{"formula": "ZnPt2Sc3", "sg": "P-3m1", "xc": "r²SCAN", "modulus of rigidity (G) [GPa]": 44.6, "Young's modulus [GPa]": 120, "Poisson ratio (ν)": 0.34, "volumetric mass density [g/cm³]": 9.14, "B [GPa]": 125, "universal elastic anisotropy index": 0.51}
{"formula": "Ga4Pd3Sr2Si", "sg": "P-4m2", "xc": "r²SCAN", "imaginary part of the dielectric constant due to interband transitions at 3 eV": 6.1, "imaginary part of the dielectric constant due to interband transitions at 5 eV": 5.1}
{"formula": "NaMnSeS", "sg": "Pmmn", "xc": "r²SCAN", "energy separation to the next valence band of the same spin [eV]": 0.73}
{"formula": "EuLiCs2Br6", "sg": "Fm-3m", "xc": "r2SCAN+rVV10", "E_above_hull [meV atom⁻¹]": 0.0, "cohesive energy of the solid [eV atom⁻¹]": 3.40, "volumetric mass density [g/cm³]": 4.46}
{"formula": "MoSr2O5", "sg": "P1", "xc": "r²SCAN", "stiffness coefficient c45 [GPa]": -1.3, "stiffness coefficient c46 [GPa]": 0.4, "stiffness coefficient c56 [GPa]": -0.1}
{"formula": "K4CrO10N2", "sg": "P21/c", "xc": "r²SCAN", "conduction-band density-of-states effective mass [m0]": 20, "effective density of states in the conduction band at 300 K [cm^-3]": 2.3e+21, "splitting between the lowest and second-lowest conduction bands [eV]": 0.00, "valence-band hole effective mass [m0]": 12, "hole DOS mass m_dh [m0]": 8.6, "300 K effective density of valence-band states N_V [cm^-3]": 6.3e+20}
{"formula": "Bi4Ga2In3", "sg": "C2/m", "xc": "r2SCAN+rVV10", "number of electrons in occupied 5s states per In atom": 1.5, "E_F-referenced center of mass of the occupied In 5s partial DOS [eV]": -4.55, "number of electrons in occupied 5p states per In atom": 1.5, "number of electrons in occupied 4s states per Ga atom": 1.3, "E_F-referenced center of mass of the occupied Ga 4s partial DOS [eV]": -5.63, "number of electrons in occupied 4p states per Ga atom": 1.9}
{"formula": "TaNbW2S8", "sg": "Pmm2", "xc": "r2SCAN+rVV10", "energy width ΔE of the hyperbolic window [eV]": 0.39, "mean imaginary part of the interband dielectric function from 800 to 2500 nm": 5.9}
{"formula": "SnGaAu6Sr2", "sg": "Pmmn", "xc": "r²SCAN", "minimum gold–gallium bond distance d_min [angstrom]": 2.54, "minimum gold–tin bond distance d_min [angstrom]": 2.70, "minimum strontium–gold bond distance d_min [angstrom]": 3.26}
{"formula": "BeCs3Cl5", "sg": "I4/mcm", "xc": "r2SCAN+rVV10", "calculated band gap [eV]": 6.0}
{"formula": "Zn3AgBa2Ge4", "sg": "P-4m2", "xc": "r²SCAN", "mean net atomic charge of Ba from Bader analysis [e]": 1.24, "mean net atomic charge of Ag from Bader analysis [e]": -0.29, "mean net atomic charge of Zn from Bader analysis [e]": 0.07, "mean net atomic charge of Ge from Bader analysis [e]": -0.60}
{"formula": "Sn2NiBaGe", "sg": "I4mm", "xc": "r²SCAN", "V/N [Å³/atom]": 24}
{"formula": "Gd2H4Te", "sg": "R-3m", "xc": "r²SCAN", "formation energy per atom [eV atom⁻¹]": -0.9}
{"formula": "vanadium-gallium (V3Ga)", "sg": "P4/mmm", "xc": "r²SCAN", "R at λ = 450 nm [%]": 55, "R at λ = 550 nm [%]": 57, "R at λ = 633 nm [%]": 58, "R at λ = 650 nm [%]": 59}
{"formula": "PtNa2H6", "sg": "Fm-3m", "xc": "r²SCAN", "formation energy per atom [eV atom⁻¹]": -0.4}
{"formula": "MnRbP2S7", "sg": "C2", "xc": "r2SCAN+rVV10", "total magnetic moment per atom [μB/atom]": 0.4}